DFT results

Crystal	Symmetry	System	Functional	Remark	E_f [eV atom⁻¹]	lab value
PbSnSSe	R3m, #160	-	rev-vdW-DF2	-	-0.36	-
Sr2NbTiO6	I4/m, #87	-	revPBE	doubtful: it includes the strain energy of another functional's geometry	-2.83	-
Al2AsSbO8	P222, #16	-	PBE+D3	doubtful: it includes the strain energy of another functional's geometry	-1.51	-
Cd2SbCl	P3m1, #156	-	DFT (PBE)	-	-0.34	-
FeCo6Ni5	P3m1, #156	-	PET-OMat-S (machine-learned potential)	-	-0.01	-
Zn2SiGeSb4	Pc	-	DFT-LDA	-	0.05	-
CdLaPd	P-62m, #189	-	r2SCAN meta-GGA	doubtful: it includes the strain energy of another functional's geometry	-0.72	-
Pb2HfSnO6	P4mm, #99	-	r2SCAN meta-GGA	doubtful: it includes the strain energy of another functional's geometry	-2.23	-
Ti4CN3	C2/m, #12	-	DFT (PBEsol)	-	-1.73	-
ordered Zr0.5Hf0.5O2	P-4m2, #115	-	DFT-LDA	-	-3.90	-
PtNiGeSi	P21, #4	-	DFT (PBEsol)	doubtful: it includes the strain energy of another functional's geometry	-0.35	-
PtTl4	Im-3m	-	PET-OMat-S (machine-learned potential)	-	0.10	-
ZrSiO4	F-43m, #216	-	DFT (PBE)	-	-3.04	ZrSiO4 (phase not stated): formation enthalpy = -2034.7 kJ/mol (298 K)
Ba2AlTaO6	P4/mmm, #123	-	DFT-LDA	-	-3.38	-
ordered In0.5Al0.5Sb	R3m, #160	-	PET-OMAD-S+D3(BJ) (machine-learned potential)	-	0.00	-
ordered SbP0.5As1.5Ga	Cm, #8	-	DFT (PBE)	doubtful: it includes the strain energy of another functional's geometry	-0.06	-
Sr4Pb3	I-43d, #220	-	DFT (PBE)	-	-0.42	-
Ta2O5	Cmmm, #65	-	DFT (PBE)	doubtful: it includes the strain energy of another functional's geometry	-2.84	Ta2O5 (phase not stated): formation enthalpy = -2031.8 kJ/mol
CaZnFe4O8	R3m, #160	-	DFT (PBEsol)	doubtful: it includes the strain energy of another functional's geometry	-1.48	-
Sr2MnO3Cl	P4/nmm, #129	FM	DFT-LDA	doubtful: it includes the strain energy of another functional's geometry	-2.70	-
KScHf2O6	P4/mmm, #123	-	MACE-MPA-0+D3(BJ) (machine-learned potential)	-	-3.18	-
In2Ga5P7	R3m, #160	-	DFT (PBEsol)	-	-0.32	-
CsKCr4O9	C2/m, #12	-	PBE+U	-	-2.00	-
MgPb2S2Se	P3m1, #156	-	DFT-LDA	-	-0.66	-